Computed values

1. Sn$_{2}$GeCdSe$_{4}$ (Pm): r²SCAN (remark: doubtful: it includes the strain energy of another functional's geometry) ΔE$_{f}$ -0.41 eV/atom
2. hexagonal Ge4 Nd1 Rh6 (P-6m2), at 16 GPa: PBEsol (remark: doubtful) n at 589 nm 3.512, optical extinction coefficient at a wavelength of 589 nm 3.102